First-principles data

Formula & Symmetry & Theory & Theoretical E$_{g}$ [eV] \\
\hline
Cs2CdTe2 & Ibam & DFT-HSE06 & 2.73 \\